Computed values

TaBr3 adspecies on the Si termination of TaSi2(10-12) by rev-vdW-DF2 (remark: the surface itself rearranges) => shortest interfacial Ta–Si bond, adsorbate Ta to surface Si 2.58 Å, shortest bond between an Ta atom of the adsorbate and an Ta atom of the surface 2.96 Å, shortest interfacial Br–Ta bond, adsorbate Br to surface Ta 2.72 Å, longest Ta-Br bond length in the adsorbate 2.65 Å